Computed values

bare Mo(110) versus amorphous TiO2 with 4.1 OH per nm², initial uptake of MoCl5 after the inhibitor butanal (100 Pa; a layer with a one-molecule gap in each cell wherever it stays), precursor at 10 Pa | transition-state theory on optB88-vdW//r2SCAN+rVV10 (no better than guessing on published processes) (remark: r2SCAN+rVV10 missed its lab check on sticking probabilities; first steps on ideal surfaces, not a film's selectivity; one patch of a glass that a learned potential made; the limits are for a further step that takes 1 s or no time; this approach missed its lab check on selectivity; uptake on Mo(110) is rough; uptake on TiO2 is rough) | lower bound on the base-10 logarithm of the uptake rate on Mo(110) relative to TiO$_2$ at 250 °C -2.9 | lower bound on the base-10 logarithm of the uptake rate on Mo(110) relative to TiO$_2$ at 400 °C -3.9 | lower bound on the base-10 logarithm of the uptake rate on Mo(110) relative to TiO$_2$ at 550 °C -4.5 | upper limit of the log10 uptake-rate ratio Mo(110)/TiO$_2$ at 250 °C 0.0 | upper limit of the log10 uptake-rate ratio Mo(110)/TiO$_2$ at 400 °C 0.2 | upper limit of the log10 uptake-rate ratio Mo(110)/TiO$_2$ at 550 °C 0.8